When Hf2MnN (Cmcm) is calculated with DFT-r2SCAN (remark: without LO-TO splitting), the highest zone-center phonon frequency is 521 cm⁻¹.
When ScGaAlN3 (P3m1) (+1% [1-100] uniaxial strain) is calculated with DFT-PBEsol, the volume is 9.7 Å³ per atom.